{"compound": "amorphous phase of In-Ga-Zn-O with 3:1:1 cation stoichiometry", "system": "In atom (bonded to 5 O at 2.08 to 2.30 Å), defect-free, quenched sample 5", "method": "LAK on r2SCAN geometries", "remark": "such values missed their lab check, which had only other elements; a learned potential made the glass", "¹¹⁵In NMR quadrupolar coupling parameter C_Q [MHz]": -152}
{"compound": "Sb2Te3", "system": "recoiling Te atom, tetradymite structure, bonded to 3 Sb, 140-atom cell at 0 K, at r2SCAN+rVV10's lattice, kicked along [0.93 -1 0.07 0.06], 19° from pointing at a bonded neighbour, on a line that passes 1.0 Å from the Sb atom 2.8 Å ahead", "method": "r2SCAN molecular dynamics", "maximum kinetic energy of any atom other than the PKA at a recoil energy of 6.91 eV [eV]": 3.2, "maximum kinetic energy of any atom other than the PKA at a recoil energy of 9.95 eV [eV]": 4.8, "maximum kinetic energy of any atom other than the PKA at a recoil energy of 14.3 eV [eV]": 7.2, "maximum kinetic energy of any atom other than the PKA at a recoil energy of 17.2 eV [eV]": 8.8, "maximum kinetic energy of any atom other than the PKA at a recoil energy of 18.8 eV [eV]": 9.6, "maximum kinetic energy of any atom other than the PKA at a recoil energy of 20.6 eV [eV]": 10.6}
{"compound": "amorphous phase of In-Ga-Zn-O with 3:2:1 cation stoichiometry", "system": "In atom (bonded to 4 O and 1 H; to 5 O without the defect; 2.07 Å from the defect) at an O vacancy holding two H (charge 0; as two H on metals; the missing O was bonded to 1 In, 1 Ga and 1 Zn; nearest metals Ga at 1.8 Å, Zn at 1.9 Å, In at 2.2 Å, Ga at 3.2 Å and Ga at 3.5 Å)", "method": "LAK on r2SCAN geometries", "remark": "such values missed their lab check, which had only other elements; a learned potential made the glass", "¹¹⁵In NMR quadrupolar coupling parameter C_Q [MHz]": -178}
{"compound": "m-hafnium dioxide", "system": "Rh at the Hf position (Rh_Hf), charge +1, spin 1, about C1 symmetry, nucleus: O with 1 Rh at 1.90 Å and 2 Hf at 2.09 to 2.17 Å, 1.9 Å from the atom with the most spin", "method": "r2SCAN on HSE06 geometries", "remark": "in a test radical the isotropic part was over 25% off the all-electron value", "isotropic ¹⁷O HFCC [MHz]": -9.79, "anisotropic part b of the ¹⁷O hyperfine interaction (A∥ = a_iso + 2b) [MHz]": -11.8}
{"compound": "amorphous As2Se3", "system": "reaction As-Se + NH3 → As-NH2 + H-Se of one molecule with one As-Se bond, at one 2.42 Å bond picked as typical, with the attacked As bonded to 3 Se, and the leaving Se to 2 As at an angle of 100° to the bond", "method": "rev-vdW-DF2 on r2SCAN+rVV10 geometries", "remark": "the same calculation in r2SCAN+rVV10 missed its lab check on reaction energies; a learned potential made the glass", "product-state energy with the free molecule plus empty glass as the zero of energy (negative = more stable) [eV]": 1.33}
{"compound": "gaseous TeH(hmds)", "system": "name: (bis(trimethylsilyl)amido)hydridotellurium", "method": "PBE0-D3(BJ)//ωB97X-D3(BJ)", "remark": "not checked against measurements", "vertical IP [eV]": 7.90, "first adiabatic ionization energy [eV]": 7.10, "adiabatic electron affinity (AEA) [eV]": 1.02, "negative-ion vertical detachment energy [eV]": 2.38}
{"compound": "gas-phase dissociation Rh(Me-amd) → Rh + Me-amd", "system": "Me-amd: N,N'-dimethylacetamidinato", "method": "CCSD(T)//ωB97X-D3(BJ)", "remark": "not checked against measurements; a ground state's spin is unsure; spin-contaminated; an atom's spin-orbit lowering may be too small", "bond dissociation energy at 0 K [eV]": 3.04}
{"compound": "substitutional Cl on N sites at the (10-12) twin boundary of WC-type TaN", "system": "substituting on the most open N site, one solute atom per 0.69 nm²", "method": "r²SCAN", "remark": "not checked against measurements", "bulk-to-segregation-site energy difference for the solute, substitutional in bulk TaN as reference (negative = exothermic segregation) [eV]": -2.67}
{"compound": "MgZnO2 in space group Pmc2₁ doped to 1.3×10²¹ cm⁻³ with Hf on the Mg sublattice (6.25% of sites)", "system": "ordered alloy, periodic array of neutral dopants, at the undoped r2SCAN lattice, no spin-orbit coupling", "method": "r²SCAN", "remark": "not checked against measurements", "Fermi velocity relative to that of the undoped band, corrected for supercell zone folding": 0.99, "unfolded spectral weight at the Fermi level [%]": 91, "contribution of hafnium orbitals to the band on the Fermi surface (FS) [%]": 2.8, "projected weight of the undoped band on the atom to be replaced, at the Fermi surface [%]": 0.5}
{"compound": "reaction Rh(MeCp)(chd)* → Rh(chd)* + (MeCp)* on Rh(111) precovered with 1.3 (MeCp) per nm²", "system": "1.57 nm² cell, chd: 1,3-cyclohexadiene", "method": "rev-vdW-DF2", "remark": "this method missed its lab check on clean surfaces' barriers; the clean surface's value is doubtful; the saddle is mainly another motion than the bond's breaking", "ΔΔE_TS (covered − clean, each vs. gas phase) [eV]": 0.59}
{"compound": "gas-phase dissociation YCl3(NMe3)⁺ (in loosely held pieces) → YCl3 + NMe3⁺", "method": "ωB97M-V//ωB97X-D3(BJ)", "remark": "not checked against measurements", "energy change on dissociation at 0 K [eV]": 0.48}
{"compound": "near-interface V_O plus N for SiO2 on Si(001) (interface model 3)", "system": "0.3 Å into the Si from interface 1", "method": "HISS", "remark": "one site in one model; shallow levels aren't counted; includes a wider rearrangement of the stack; its depth differs with its charge", "thermodynamically stable charge state with the Fermi level at the Si valence band maximum [e]": 1, "q(E_F = E_C), Si [e]": -1}
{"compound": "reaction Ru(Me-amd)2(CO)2* → Ru(Me-amd)(CO)2* + Me-amd* on Ru(10-15) precovered with 5.9 Al per nm²", "system": "1.69 nm² cell, Me-amd: N,N'-dimethylacetamidinate", "method": "optB88-vdW//rev-vdW-DF2", "remark": "the same calculation in rev-vdW-DF2 missed its lab check on clean surfaces' barriers; DFT didn't follow the whole path; it binds differently on the clean surface", "ΔΔE_TS (covered − clean, each vs. gas phase) [eV]": 1.25}
{"compound": "single Ag adatom on bare rutile TiO2(110)", "method": "r2SCAN+rVV10", "remark": "this method missed its lab check on metal adatoms; may depend on the cell and k-mesh; depends on the slab's thickness", "ΔE_ads from the free atom (negative = exothermic) [eV]": -1.074}
{"compound": "amorphous oxide of In and Ga in the atomic ratio 2:1", "system": "Ga atom (bonded to 4 O; 2.51 Å from the defect) at an O vacancy with one H 4.4 Å away (charge +1; as H on metal; the missing O was bonded to 1 In and 2 Ga; the metals nearest to the vacant site are Ga at 2.1 Å, Ga at 2.5 Å, In at 2.7 Å, In at 3.1 Å and Ga at 3.2 Å)", "method": "HSE06 on r2SCAN geometries", "remark": "such values missed their lab check; a learned potential made the glass", "⁷¹Ga quadrupolar coupling constant C_Q [MHz]": -19.9}
{"compound": "InAlP2 (P-4m2) containing 1.4×10²¹ Cd atoms/cm³ in place of 12.5% of the In atoms", "system": "ordered alloy, periodic array of neutral dopants, at the undoped r2SCAN lattice, site symmetry -42m", "method": "r²SCAN", "remark": "not checked against measurements", "mean Cd nearest-neighbour bond length [Å]": 2.540, "shift of Cd away from its nominal lattice site [Å]": 0.00, "mean NN distance d_NN of the replaced atom (undoped host) [Å]": 2.538}